CaCdBrF₃ in R3m, #160 by r²SCAN → E_f -2.95 eV per atom
V₃OF₅ in Pmn2₁, #31 by r²SCAN+U → E_f -2.94 eV per atom
Os₂ZrSi in Fm3̄m, #225, NM calculation by r²SCAN+rVV10 → E_f -0.45 eV per atom
Na9(N3)I8 in Immm by PBE → E_f -1.02 eV per atom
BaTa₂O₆ (barium metatantalate) in C2/m, #12 by PBE → E_f -2.97 eV per atom
ZrNiBi in F-43m by r²SCAN → E_f -0.37 eV per atom
ClOF₃ (chlorine trifluoride oxide) in I4̄, #82 by r²SCAN+rVV10 → E_f -0.58 eV per atom
Na₂BeB₂O₅ in Fdd2, #43 by r²SCAN → E_f -2.51 eV per atom
DyIr₂AlSi in P4/nmm, #129 by PBE → E_f -1.03 eV per atom
Cu2SiSe3 in Imm2 by HSE06 → E_f -0.41 eV per atom
Ag₂TiCl₆ in R3̄, #148 by r²SCAN+rVV10 → E_f -1.34 eV per atom
UNb₄N₅ in P6₃/mmc, #194 by r²SCAN → E_f -1.34 eV per atom